tetragonal chromium(II,III) oxide (Cr3O4) (space group I41/amd) | r²SCAN+U | net spin moment: 0.0 Bohr magnetons per atom
SmCo2Ge2 (space group I4/mmm) | DFT-PBE | density: 8.42 g/cm3 | N(EF): 0.65 per eV per atom
cubic AlBr6Cs2Na (space group Fm-3m) | DFT-HSE06 | calculated energy band gap: 3.8 eV
orthorhombic AgF7V (space group Cccm) | r²SCAN+U | formation enthalpy: -2.3 eV/atom